DFT results

Task: estimate the r2SCAN+rVV10 result for C2/m NbAs2(001) on P-4m2 Ga2AsP(100) [zincblende (110)].
Answer: minimum atom–atom distance between film and substrate 2.43 Å and interface dipole Δ -0.944 eV

Task: estimate the r2SCAN+rVV10 with HSE06 band edges result for tetragonal BaTiO₃(100) with a NdZn(100) overlayer (remark: this method failed a lab check: a barrier's change between two metals on one substrate; 4f levels left out).
Answer: Ec − EF at the interface 0.0981 eV and EF − Ev at the interface 3.19 eV

Task: estimate the r2SCAN+rVV10 with HSE06 band edges result for In₂O₃(110) with a TmTl(110) overlayer (remark: this method failed a lab check: a barrier's change between two metals on one substrate; 4f levels left out).
Answer: Ec − EF at the interface -0.500 eV and EF − Ev at the interface 3.10 eV

Q: What does r2SCAN with HSE06 band edges give for Ti3Mo on amorphous SiO2 (remark: a learned potential made the glass; doubtful)?
A: The EF − Ev at the interface is 5.37 eV.

Q: What does r2SCAN+rVV10 give for P63/mmc PtSn(10-11) on Fm-3m NiO(100)?
A: The minimum atom–atom distance between film and substrate is 2.15 Å and the interface dipole Δ is 0.607 eV.

Task: estimate the r2SCAN+rVV10 with HSE06 band edges result for SnSb₂Te₄(0001) with a cubic ZrO₂(111) overlayer.
Answer: valence band offset (ZrO₂ relative to SnSb₂Te₄) -2.60 eV and conduction band offset (ZrO₂ relative to SnSb₂Te₄) 2.18 eV

Q: What does r2SCAN+rVV10 give for Sc₂Te₃(001) covered by CdSnP₂(110)?
A: The W_sep is 1.00 J/m2, the minimum atom–atom distance between film and substrate is 2.70 Å and the interface dipole Δ is 0.0911 eV.

Task: estimate the r2SCAN+rVV10 with HSE06 band edges result for Pm-3m AuZn(110) on C2/m Al2O3(100) (remark: this method failed a lab check: a barrier's change between two metals on one substrate).
Answer: Ec − EF at the interface 2.98 eV and EF − Ev at the interface 3.66 eV